Simulation summary

[GGA-PBEsol] barium copper arsenide BaCuAs2 (Cmcm), biaxially strained by -0.5% in the (001) plane: atomic volume = 22 Å³ per atom
[MS-PBEl] RaAuSF (P4/nmm): enthalpy of formation = -1.7 eV atom⁻¹